{"compound": "CsCl-type HgCa(110)", "space_group": "Pm-3m", "system": "10.5 Å film", "method": "r2SCAN", "near-Fermi-level density of states (DOS, window half-width ≈ 0.2 eV) [states/eV per atom]": 0.666}
{"compound": "Al2ZnO4 spinel", "space_group": "Fd-3m", "system": "Ru_Zn center, 1 in 4", "method": "r2SCAN", "net spin magnetisation per cell [μ_B]": 4, "largest single-site spin moment (m_max) [μ_B]": 2.678}
{"compound": "Ti2TaSi4Ge2", "space_group": "C2", "method": "r2SCAN", "volume per atom [A^3/atom]": 15}
{"compound": "Sc8Si3Te4Se", "space_group": "R-3m", "system": "Si_i (q = 0) center, 32-atom cell", "method": "r2SCAN", "near-Fermi-level density of states (DOS, window half-width ≈ 0.4 eV) [states/eV per atom]": 0.402}